Computed values

C7H10N2O2 (space group P-1) by r2SCAN+rVV10 => E_above_hull 139 meV atom⁻¹, cohesive energy per atom 4.72 eV per atom, ρ 1.47 g/cm³